Task: estimate the PBEsol result for ZrTi4Co (space group P4/mmm, tetragonal).
Answer: density of states within about 0.4 eV of the Fermi level 1.156 states/eV per atom, spin polarisation near the Fermi level -0.45 % and largest spin moment on one atom 0.345 μB

Task: estimate the HSE12s result for the (110) face of Mg3TaPd4 (space group P4/mmm, tetragonal) (4.1 Å slab) (remark: doubtful).
Answer: density of states within about 0.2 eV of the Fermi level 0.561 states/eV per atom